First-principles data

1. TaCoAl5 (space group P4/mmm), Ir_Co defect, 1/4 substitution: vdW-DF-cx density of states within about 0.4 eV of the Fermi energy 0.476 states/eV per atom
2. MoReSn2S8 (space group P1), Ge_Sn defect (site 1 of 2), 1/6 substitution: HISS density of states within about 0.4 eV of the Fermi energy 0.171 states/eV per atom
3. V15W (space group Cmmm), neutral Va_V defect (site 4 of 7), 32-atom host supercell: HSE06 density of states within about 0.4 eV of the Fermi energy 1.105 states/eV per atom
4. LaPdP (space group P63/mmc), Ag substituting for Pd, 1 in 8: HSE06 (remark: doubtful) density of states within about 0.4 eV of the Fermi energy 0.419 states/eV per atom
5. Mg2AuZn3 (space group R-3m), Cd_Mg defect, 1/8 substitution: r2SCAN density of states within about 0.4 eV of the Fermi energy 0.230 states/eV per atom
6. ScPt2Zn (space group P63/mmc), neutral Sc_i defect, 32-atom host supercell: optB88-vdW density of states within about 0.4 eV of the Fermi energy 0.411 states/eV per atom
7. Ti2Si3 (space group Fmmm): vdW-DF3-opt1 density of states within about 0.4 eV of the Fermi energy 0.365 states/eV per atom
8. MAX-phase Ta2GaC: PBEsol density of states within about 0.4 eV of the Fermi energy 0.345 states/eV per atom
9. Ga4N3As (space group Pmn21), neutral Vac_Ga defect (site 2 of 4), 32-atom host supercell: r2SCAN density of states within about 0.4 eV of the Fermi energy 0.234 states/eV per atom
10. Sc2SbSe (space group P-6m2), As_Sb defect, 1/12 substitution: HSE06 density of states within about 0.4 eV of the Fermi energy 0.357 states/eV per atom
11. Zr2PdAu3 (space group P4mm), neutral B interstitial, 24-atom cell: PBEsol density of states within about 0.4 eV of the Fermi energy 0.438 states/eV per atom
12. NbMo3Se8 (space group P-6m2), P_Se defect (site 2 of 4), 1/24 substitution: GFN1-xTB (tight binding) (remark: doubtful: it relaxed to a cell whose proportions differ from the given one's by over 8%) density of states within about 0.4 eV of the Fermi energy 0.491 states/eV per atom